monoclinic BiSb5Se9 (space group Cm, monoclinic) by rev-vdW-DF2 → energy of mixing from Bi2Se3 and Sb2Se3 in the R-3m structure 0.461 meV/atom